First-principles data

crystal & space group & system & theory & calculated Eg^dir [eV] \\
\hline
monoclinic LaAlTeSe & Pm & -2.25% uniaxial strain along [010], other dimensions held & Hartree-Fock & 5.843 \\